Calculated properties

Crystal & Symmetry & Functional & Heat of formation [eV per atom] \\
\hline
Hf$_3$Nb$_4$N$_7$ & #12 & r²SCAN & -1.52 \\